Computed values

| compound | symmetry | case | theory | remark | substitution energy [eV] |
|---|---|---|---|---|---|
| Ga3CuPd4Y2 | C222, no. 21 | Ag_Pd (site 2 of 3), site fraction 1/12 | PBEsol | doubtful: it relaxed to a cell whose proportions differ from the given one's by over 8% | 1.19 |
| ordered Hg0.375Zn0.625Te | Cm, no. 8 | Al_Zn (site 3 of 4), site fraction 1/10 | PBEsol | - | 0.71 |
| TlScFr2Br6 | Fm-3m, no. 225 | Cl_Br, site fraction 1/24 | HSE06 | - | -0.37 |
| In6N2PAs3 | P1, no. 1 | Ge_As (site 2 of 3), site fraction 1/6 | PBEsol | - | 0.84 |